PBEsol predicts that vanadium substituting for zirconium in Y₄ZrSi₃ (P3̄1m) (1 in 4) has a N(E) within ~0.4 eV of E_F of 0.749 states/eV per atom, a spin polarisation in the vicinity of the Fermi level of -3.89 %, a M_tot per cell of 1.227 Bohr magnetons and a max. atomic spin moment m_s of 1.239 Bohr magnetons. r²SCAN gives a neutral zinc vacancy (VZn) in RhPt₂Zn (Cmmm) (32-atom cell) a N(E) within ~0.4 eV of E_F of 0.749 states/eV per atom. PBEsol gives chlorine substituting for nitrogen (ClN) (site 2 of 3) in Hf₃Zr₄N₇ (R3) (1 in 14) a N(E) within ~0.4 eV of E_F of 0.340 states/eV per atom. LDA+SOC gives URuB4 (Cmmm) a N(E) within ~0.4 eV of E_F of 0.878 states/eV per atom. rMS-RPBEl gives cadmium substituting for gold (CdAu) (4-fold site) in BaAu₂GaAl (Cmme) (1 in 12) a N(E) within ~0.4 eV of E_F of 0.529 states/eV per atom. LDA gives nickel substituting for iron (NiFe) in cubic perovskite SrFeO₃ (1 in 8) a N(E) within ~0.4 eV of E_F of 0.289 states/eV per atom, a spin polarisation in the vicinity of the Fermi level of -30.13 %, a M_tot per cell of 25.14 Bohr magnetons and a max. atomic spin moment m_s of 2.708 Bohr magnetons. PBEsol predicts that a neutral copper vacancy (VCu) in PtPd₆Cu (P4/mmm) (32-atom cell) has a N(E) within ~0.4 eV of E_F of 1.481 states/eV per atom. r²SCAN predicts that an atomically thin sheet of AgBrCl has a N(E) within ~0.4 eV of E_F of 0.773 states/eV per atom. r²SCAN predicts that a neutral platinum-on-iron antisite defect (PtFe) (next to 13 Fe and 1 Pt) in Fe₈Pt (I4/mmm) (27-atom cell) has a N(E) within ~0.4 eV of E_F of 0.512 states/eV per atom, a spin polarisation in the vicinity of the Fermi level of -50.00 %, a M_tot per cell of 65.66 Bohr magnetons and a max. atomic spin moment m_s of 2.952 Bohr magnetons. MS-B86bl predicts that A15 Ta (remark: doubtful: the average over energy may be far from the value at the Fermi level itself, and can even change the other way) has a N(E) within ~0.4 eV of E_F of 1.074 states/eV per atom. HISS gives PdNi₇ (P4/mmm) (remark: doubtful: the cell isn't fully relaxed) a N(E) within ~0.4 eV of E_F of 0.408 states/eV per atom, a spin polarisation in the vicinity of the Fermi level of -53.08 % and a max. atomic spin moment m_s of 1.216 Bohr magnetons. optB86b-vdW predicts that As substituting for Si (site 1 of 4) in MnFe3Si8 (P4/mmm) (12.5% As) has a N(E) within ~0.4 eV of E_F of 0.441 states/eV per atom, a spin polarisation in the vicinity of the Fermi level of 11.20 %, a M_tot per cell of 0.425 Bohr magnetons and a max. atomic spin moment m_s of 0.363 Bohr magnetons. SOGGA predicts that TaPtGe (P21/m) has a N(E) within ~0.4 eV of E_F of 0.357 states/eV per atom. r2SCAN+rVV10 gives BaSrMg2Co2Ga4 (P4/mmm) a N(E) within ~0.4 eV of E_F of 0.539 states/eV per atom. r2SCAN+SOC gives Sr₄Cu₃Ga (Pmm2) a N(E) within ~0.4 eV of E_F of 0.645 states/eV per atom. HSE06 gives Sn substituting for Ga in Sc6InGa (P4/mmm) (1 in 4) a N(E) within ~0.4 eV of E_F of 1.185 states/eV per atom. SCAN predicts that gamma-TiAl (P4/mmm) has a N(E) within ~0.4 eV of E_F of 0.788 states/eV per atom. MS-B86bl gives a neutral tin vacancy (VSn) (site 4 of 4) in Sn₄GeSi₇ (Cm) (36-atom cell) a N(E) within ~0.4 eV of E_F of 0.101 states/eV per atom. optB88-vdW predicts that Ir substituting for W (8-fold site) in W2As3 (C2/m) (1 in 12) has a N(E) within ~0.4 eV of E_F of 0.391 states/eV per atom. optB88-vdW predicts that vanadium substituting for tantalum in ZrTaS₂Te₂ (P3m1) (1 in 4) has a N(E) within ~0.4 eV of E_F of 0.433 states/eV per atom, a spin polarisation in the vicinity of the Fermi level of 12.36 %, a M_tot per cell of 2.9 Bohr magnetons and a max. atomic spin moment m_s of 2.205 Bohr magnetons. rev-vdW-DF2 predicts that a neutral carbon interstitial defect (Cᵢ) in Pd₄Cu₃Ga (I4/mmm) (32-atom cell) has a N(E) within ~0.4 eV of E_F of 0.363 states/eV per atom. PBEsol predicts that a neutral La vacancy (8-fold site) in La3Ir3Ga2 (P21/m) (32-atom cell) has a N(E) within ~0.4 eV of E_F of 0.640 states/eV per atom. r²SCAN gives a neutral zirconium-on-niobium antisite defect (ZrNb) in Zr₄TiNbN₆ (P3m1) (48-atom cell) a N(E) within ~0.4 eV of E_F of 0.349 states/eV per atom. EV93 predicts that a neutral tellurium vacancy (VTe) (site 2 of 3) in HfPt₃Se₅Te₃ (P3m1) (36-atom cell) has a N(E) within ~0.4 eV of E_F of 0.369 states/eV per atom. HSE06 predicts that YMnC2 (P63/mmc) has a N(E) within ~0.4 eV of E_F of 0.212 states/eV per atom, a spin polarisation in the vicinity of the Fermi level of -19.59 % and a max. atomic spin moment m_s of 3.492 Bohr magnetons. r2SCAN-L gives Ti substituting for Ta in TaW4Mo (P21/m) (1 in 4) a N(E) within ~0.4 eV of E_F of 0.429 states/eV per atom. r2SCAN+SOC predicts that PdAu₃Cu₂In₃ (P6̄2m) has a N(E) within ~0.4 eV of E_F of 0.307 states/eV per atom. r²SCAN predicts that V substituting for Mn in TiMo2Mn (F-43m) (1 in 8) has a N(E) within ~0.4 eV of E_F of 0.733 states/eV per atom. r2SCAN+rVV10 predicts that a neutral aluminum-on-hafnium antisite defect (AlHf) in Hf₂Ga₂Al (Fdd2) (30-atom cell) has a N(E) within ~0.4 eV of E_F of 0.422 states/eV per atom. PBEsol gives molybdenum substituting for cobalt (MoCo) in C15 TaCo₂ (1 in 16) a N(E) within ~0.4 eV of E_F of 1.357 states/eV per atom, a spin polarisation in the vicinity of the Fermi level of -0.68 % and a max. atomic spin moment m_s of 0.037 Bohr magnetons. r²SCAN predicts that Mg2ZrIr3 (P2/m) has a N(E) within ~0.4 eV of E_F of 0.289 states/eV per atom. optPBE-vdW gives bismuth substituting for antimony (BiSb) in AuInSb (F4̄3m) (1 in 8) a N(E) within ~0.4 eV of E_F of 0.558 states/eV per atom.